DFT (r2SCAN) gives Na3OsO4(OH)2 (P2_1/m) a Néel temperature of 9.7 K, a MFA critical temperature Tc of 17 K, a Weiss constant θ of -4.5 K, a magnon bandwidth of 12 meV, a highest magnon speed of 5.0 km/s and a lowest magnon velocity of 0.70 km/s.
r2SCAN+U+rVV10 gives NaCaMnCl5 (C2/c) a Néel temperature of 0.86 K, a MFA critical temperature Tc of 1.4 K, a Weiss constant θ of -1.7 K and a magnon bandwidth of 0.15 meV.